Simulation summary

Compound, Symmetry, Case, Theory, Valence band maximum below the vacuum level [eV]
LaCuTeS(010) slab, "P2_1/c, #14", "S-terminated, with Cu beneath, from the bulk band edges", r2SCAN meta-GGA, 5.16
Ca4BiSbO(101) slab, "I4mm, #107", "terminated by half a layer of CaO, with Ca beneath, from the bulk band edges", r2SCAN+rVV10, 2.90